Computed values

## LaLu₂O₄I in Cmcm
PBE results
volume: 17 Å³ per atom

## CrFeAs in Pnma
r2SCAN results
volume: 15 Å³ per atom

## ZnBe₂Se₃ in Cmc2₁
HSE06 results
theoretical least direct gap: 4.15 eV

## Sn2SeS in P21/m
r2SCAN+rVV10 results
density: 5.58 g/cm³
energy above competing phases: 4 meV/atom
cohesive energy: 3.67 eV/atom

## Nb5Pt6Sn6 in Cm
PBE results
formation energy: -0.5 eV per atom

## Lu4Ta2O11 in P-1
PBE results
density: 9.57 g/cm³
cohesive energy: 7.24 eV/atom

## MnFe₂SiO₆ in P1̄
PBE results
volume: 11 Å³ per atom

## ordered Mg₀.₅Cd₀.₅BeTe₂ in I4̄2m
HSE06 results
theoretical least direct gap: 2.92 eV

## Mn₂Fe₂AlB₄ in Immm
r2SCAN results
density: 6.16 g/cm³
energy above competing phases: 18 meV/atom
cohesive energy: 5.27 eV/atom
states at Fermi level: 0.31 per eV per atom

## La₁₂Pd₂Ag₅ in Immm, treated as non-magnetic
r2SCAN results
density: 6.83 g/cm³
cohesive energy: 3.93 eV/atom
states at Fermi level: 0.995 per eV per atom

## LiMnTe₂ in I4̄2d
PBE results
density: 4.33 g/cm³
energy above competing phases: 148 meV/atom
cohesive energy: 2.94 eV/atom
states at Fermi level: 0.41 per eV per atom

## Mg₆PtO₈ in Fm3̄m
r2SCAN+rVV10 results
formation energy: -2.6 eV per atom

## Mn₂SbI in P6̄m2
r2SCAN+rVV10 results
net magnetic moment: 0.0 μB per atom

## KFeTe₂ in I4̄m2
r2SCAN results
formation energy: -0.6 eV per atom

## (C₂H₈N)₂(Br₂)Br₂ in C2/m
r2SCAN+D4 results
formation energy: -0.3 eV per atom

## AcPtSb in F4̄3m
r2SCAN+rVV10 results
net magnetic moment: 0.0 μB per atom